monoclinic Au6HfSc in C2/m, monoclinic by r2SCAN meta-GGA -> width of hyperbolic range 0.00 eV, mean interband ε2 from 800 to 2500 nm 35
rhombohedral Ni2Co3 in R-3m, rhombohedral by r2SCAN meta-GGA -> width of hyperbolic range 0.00 eV, mean interband ε2 from 800 to 2500 nm 39
orthorhombic Pd5IrSc6 in Cmmm, orthorhombic by r2SCAN meta-GGA -> width of hyperbolic range 0.00 eV, mean interband ε2 from 800 to 2500 nm 19
orthorhombic ZnPdYCa in Amm2, orthorhombic by r2SCAN meta-GGA -> width of hyperbolic range 0.00 eV, mean interband ε2 from 800 to 2500 nm 48
monoclinic In2Mg3Ba in C2/m, monoclinic by r2SCAN meta-GGA -> width of hyperbolic range 0.00 eV, mean interband ε2 from 800 to 2500 nm 30
Sc4CPSe2 in P2/m by r2SCAN meta-GGA -> width of hyperbolic range 0.08 eV, mean interband ε2 from 800 to 2500 nm 1.5
hexagonal Cu9Sc2La in P63/mmc, hexagonal by r2SCAN meta-GGA -> width of hyperbolic range 0.00 eV, mean interband ε2 from 800 to 2500 nm 49
orthorhombic Pd5RhMg6 in Cmmm, orthorhombic by r2SCAN meta-GGA -> width of hyperbolic range 0.00 eV, mean interband ε2 from 800 to 2500 nm 27
tetragonal Nb3S in I-42m, tetragonal by r2SCAN meta-GGA -> width of hyperbolic range 0.00 eV, mean interband ε2 from 800 to 2500 nm 59
rhombohedral NbTe2 in R3m, rhombohedral by r2SCAN+rVV10 -> width of hyperbolic range 0.06 eV, mean interband ε2 from 800 to 2500 nm 7.6
tetragonal AlMn2Hf2 in P4/mbm, tetragonal by r2SCAN meta-GGA -> width of hyperbolic range 0.00 eV, mean interband ε2 from 800 to 2500 nm 36
orthorhombic Al5Au5La2 in Pmmm, orthorhombic by r2SCAN meta-GGA -> width of hyperbolic range 0.00 eV, mean interband ε2 from 800 to 2500 nm 29
orthorhombic W2Nb2Ta in Cmcm, orthorhombic by r2SCAN meta-GGA -> width of hyperbolic range 0.00 eV, mean interband ε2 from 800 to 2500 nm 28
trigonal AlCu4Sr2Si in P-3m1, trigonal by r2SCAN meta-GGA -> width of hyperbolic range 0.32 eV, mean interband ε2 from 800 to 2500 nm 20
hexagonal Rh3YB2 in P6/mmm, hexagonal by r2SCAN meta-GGA -> width of hyperbolic range 0.00 eV, mean interband ε2 from 800 to 2500 nm 32
GeTeSe in C2/m by r2SCAN+rVV10 -> width of hyperbolic range 0.47 eV, mean interband ε2 from 800 to 2500 nm 2.4